{"formula": "Ca2HfWO6", "sg": "P21/c", "xc": "r2SCAN+U", "rms displacement at 298 K (Ca, a) [Å]": 0.083, "rms displacement at 298 K (Ca, b) [Å]": 0.079, "rms displacement at 298 K (Ca, c) [Å]": 0.089, "rms displacement at 298 K (Hf, a) [Å]": 0.058, "rms displacement at 298 K (Hf, b) [Å]": 0.054, "rms displacement at 298 K (Hf, c) [Å]": 0.058}
{"formula": "manganese metavanadate (MnV2O6)", "sg": "C2/c", "xc": "r2SCAN+U", "rms displacement at 298 K (Mn, a) [Å]": 0.089, "rms displacement at 298 K (Mn, b) [Å]": 0.118, "rms displacement at 298 K (Mn, c) [Å]": 0.099, "rms displacement at 298 K (V, a) [Å]": 0.091, "rms displacement at 298 K (V, b) [Å]": 0.131, "rms displacement at 298 K (V, c) [Å]": 0.086}
{"formula": "Ag5Cr2F12", "sg": "C2/m", "xc": "r2SCAN+U", "rms displacement at 298 K (F, a) [Å]": 0.148, "rms displacement at 298 K (F, b) [Å]": 0.130, "rms displacement at 298 K (F, c) [Å]": 0.177}
{"formula": "Mg2MnSnO6", "sg": "R3", "xc": "r2SCAN+U", "rms displacement at 298 K (Mg, c) [Å]": 0.072, "rms displacement at 298 K (Mg, perpendicular to c) [Å]": 0.066, "rms displacement at 298 K (Mn, c) [Å]": 0.052, "rms displacement at 298 K (Mn, perpendicular to c) [Å]": 0.050, "rms displacement at 298 K (Sn, c) [Å]": 0.054, "rms displacement at 298 K (Sn, perpendicular to c) [Å]": 0.052}
{"formula": "PtGe2Te2S2", "sg": "C2/m", "xc": "r2SCAN+rVV10", "rms displacement at 298 K (Pt, a) [Å]": 0.076, "rms displacement at 298 K (Pt, b) [Å]": 0.066, "rms displacement at 298 K (Pt, c) [Å]": 0.092, "rms displacement at 298 K (Ge, a) [Å]": 0.085, "rms displacement at 298 K (Ge, b) [Å]": 0.089, "rms displacement at 298 K (Ge, c) [Å]": 0.114}
{"formula": "Sr2Mg(BO3)2", "sg": "C2/m", "xc": "r²SCAN", "rms displacement at 298 K (Sr, a) [Å]": 0.070, "rms displacement at 298 K (Sr, b) [Å]": 0.079, "rms displacement at 298 K (Sr, c) [Å]": 0.090, "rms displacement at 298 K (Mg, a) [Å]": 0.077, "rms displacement at 298 K (Mg, b) [Å]": 0.068, "rms displacement at 298 K (Mg, c) [Å]": 0.078}
{"formula": "K2Fe(SO4)2·2H2O", "sg": "P-1", "xc": "r2SCAN+U", "rms displacement at 298 K (H, a) [Å]": 0.189, "rms displacement at 298 K (H, b) [Å]": 0.212, "rms displacement at 298 K (H, c) [Å]": 0.184, "rms displacement at 298 K (S, a) [Å]": 0.094, "rms displacement at 298 K (S, b) [Å]": 0.113, "rms displacement at 298 K (S, c) [Å]": 0.120}
{"formula": "SrThP2S8", "sg": "P42/mbc", "xc": "r2SCAN+rVV10", "rms displacement at 298 K (Sr, c) [Å]": 0.110, "rms displacement at 298 K (Sr, perpendicular to c) [Å]": 0.126, "rms displacement at 298 K (Th, c) [Å]": 0.085, "rms displacement at 298 K (Th, perpendicular to c) [Å]": 0.105, "rms displacement at 298 K (P, c) [Å]": 0.094, "rms displacement at 298 K (P, perpendicular to c) [Å]": 0.108}
{"formula": "Cs4CaNi3F12", "sg": "R-3m", "xc": "r2SCAN+U", "rms displacement at 298 K (Cs, c) [Å]": 0.125, "rms displacement at 298 K (Cs, perpendicular to c) [Å]": 0.113, "rms displacement at 298 K (Ca, c) [Å]": 0.085, "rms displacement at 298 K (Ca, perpendicular to c) [Å]": 0.086, "rms displacement at 298 K (Ni, c) [Å]": 0.080, "rms displacement at 298 K (Ni, perpendicular to c) [Å]": 0.091}
{"formula": "K2P3", "sg": "Fmmm", "xc": "r2SCAN+rVV10", "rms displacement at 298 K (K, a) [Å]": 0.154, "rms displacement at 298 K (K, b) [Å]": 0.140, "rms displacement at 298 K (K, c) [Å]": 0.157, "rms displacement at 298 K (P, a) [Å]": 0.124, "rms displacement at 298 K (P, b) [Å]": 0.165, "rms displacement at 298 K (P, c) [Å]": 0.132}
{"formula": "K2MnU3O11", "sg": "R-3c", "xc": "r2SCAN+U", "rms displacement at 298 K (K, c) [Å]": 0.115, "rms displacement at 298 K (K, perpendicular to c) [Å]": 0.117, "rms displacement at 298 K (Mn, c) [Å]": 0.082, "rms displacement at 298 K (Mn, perpendicular to c) [Å]": 0.090, "rms displacement at 298 K (U, c) [Å]": 0.068, "rms displacement at 298 K (U, perpendicular to c) [Å]": 0.061}
{"formula": "Ba4SnTe5", "sg": "I4", "xc": "r2SCAN+rVV10", "rms displacement at 298 K (Ba, c) [Å]": 0.121, "rms displacement at 298 K (Ba, perpendicular to c) [Å]": 0.120, "rms displacement at 298 K (Sn, c) [Å]": 0.146, "rms displacement at 298 K (Sn, perpendicular to c) [Å]": 0.174, "rms displacement at 298 K (Te, c) [Å]": 0.126, "rms displacement at 298 K (Te, perpendicular to c) [Å]": 0.124}
{"formula": "RbBiS2", "sg": "R-3m", "xc": "r2SCAN+rVV10", "rms displacement at 298 K (Rb, c) [Å]": 0.119, "rms displacement at 298 K (Rb, perpendicular to c) [Å]": 0.136, "rms displacement at 298 K (Bi, c) [Å]": 0.116, "rms displacement at 298 K (Bi, perpendicular to c) [Å]": 0.112, "rms displacement at 298 K (S, c) [Å]": 0.104, "rms displacement at 298 K (S, perpendicular to c) [Å]": 0.114}
{"formula": "LiBaBS3", "sg": "P21/c", "xc": "r²SCAN", "rms displacement at 298 K (Li, a) [Å]": 0.167, "rms displacement at 298 K (Li, b) [Å]": 0.135, "rms displacement at 298 K (Li, c) [Å]": 0.160, "rms displacement at 298 K (Ba, a) [Å]": 0.123, "rms displacement at 298 K (Ba, b) [Å]": 0.119, "rms displacement at 298 K (Ba, c) [Å]": 0.116}
{"formula": "FeGeMoO6", "sg": "P42nm", "xc": "r2SCAN+U", "rms displacement at 298 K (O, c) [Å]": 0.062, "rms displacement at 298 K (O, perpendicular to c) [Å]": 0.070}
{"formula": "xenotime holmium orthophosphate", "xc": "r²SCAN", "rms displacement at 298 K (Ho, c) [Å]": 0.051, "rms displacement at 298 K (Ho, perpendicular to c) [Å]": 0.063, "rms displacement at 298 K (P, c) [Å]": 0.049, "rms displacement at 298 K (P, perpendicular to c) [Å]": 0.062, "rms displacement at 298 K (O, c) [Å]": 0.068, "rms displacement at 298 K (O, perpendicular to c) [Å]": 0.085}